Calculated properties

r2SCAN gives interstitial H in amorphous In-Ga-Sn-Zn oxide (In:Ga:Sn:Zn = 2:1:1:2) (site average) (remark: a learned potential made the glass; not checked against measurements; the RPA puts such levels lower in energy) a transition level below conduction band (+1/-1, counting only the hydride at -1) of -1.23 eV.
TASK on r²SCAN geometries predicts that 4H-SiC:Tl (P63mc, [Tl] = 3.0×10²¹ cm⁻³, 6.25% of C sites) (neutral dopant in a periodic supercell, hexagonal site with 4 Si neighbors, undoped r2SCAN lattice parameters, 3m site symmetry, without SOC) (remark: not checked against measurements; the structure may be peculiar to so small a cell; another form is close in energy, and other methods may prefer it) has a calculated mean energy of the third-lowest impurity band in the gap (above the valence band edge) of 2.75 eV, a calculated bottom of the third-lowest impurity band in the gap (above the valence band edge) of 2.25 eV, a calculated top of the third-lowest impurity band in the gap (above the valence band edge) of 3.50 eV, a filling of the third-lowest impurity band in the gap of 50 %, a share on Tl of the third-lowest impurity band in the gap of 31 % and a share on Tl's neighbors of the third-lowest impurity band in the gap of 25 %.